Computed values

Crystal  Symmetry  Theory  Theoretical band gap [eV]
Ta3Sn2PbSe6  P-62m  HSE06 hybrid DFT  0.0